{"compound": "B-type Dy2O3", "method": "hybrid DFT (HSE06)", "remark": "4f moments left out", "total magnetic moment per atom [μB per atom]": 0.00}
{"compound": "U3Rh2CuZn3", "space_group": "P-62m", "method": "DFT (r2SCAN)", "remark": "the magnetic order is undecided", "highest magnetic moment on any atom [μ_B]": 2.17, "saturation magnetization [T]": 0.52, "magnitude of the spin polarisation of the Fermi-level density of states [%]": 37, "energy of the lowest non-ferromagnetic order relative to the ferromagnetic state [meV per magnetic atom]": 1.7}
{"compound": "YOs2Si2", "space_group": "I4/mmm", "method": "r2SCAN+rVV10", "total magnetic moment per atom [μB per atom]": 0.00}
{"compound": "salesite (Cu(IO3)(OH))", "method": "DFT (r2SCAN)", "max. AM spin splitting [eV]": 0.14, "average AM spin splitting [eV]": 0.020, "energy gain of the most stable altermagnetic configuration over the lowest non-altermagnetic one [meV per magnetic atom]": 0.4}